HSE03 gives a 2D slab of Hf2SSe3 a valence band maximum below the vacuum level of 6.00 eV.